Computed values

Within r2SCAN+rVV10, Sc5Te2 (space group Cmcm) (face: (0 1 0), rich: Sc) is found to have a surface energy of the most stable (010) termination in the Sc-rich limit of 0.56 J m-2 and a Φ of the (010) surface (lowest-energy termination, Sc-rich limit) of 3.71 eV.